Simulation summary

At the LDA level, a Cl substitutional on S in Zr₂N₂S in C2/m (+2.4% (11-20) epitaxial strain, dopant fraction 1/7) (remark: doubtful: it includes the strain energy of another functional's geometry) shows an energy of substitution of 0.0 eV.
According to r²SCAN+rVV10, a nanosheet of 3R graphite (carbon) (4-layer-thick film) has a cleavage energy of 0.4 J/m².
According to r²SCANh, Ga₄SbAs₃ in P3m1 has a calculated largest energy gap near the Fermi level of 0.325 eV and a calculated ε(lowest unoccupied) − ε(highest occupied) of 0.325 eV. In experiments on GaAs0.75Sb0.25 (alloy, F-43m), the band gap is 1.08 eV (film, 300 K, photoemission).
At the HSE06 level, the (11-20) facet of AuCrS₂ in R-3m (t_film = 7.1 Å) shows a calculated band-gap energy of 1.4 eV.